{"compound": "Al₃P₂As", "space_group": "Imm2", "method": "PBE+D2", "harmonic mean of the directional hole effective masses [m₀]": 0.313}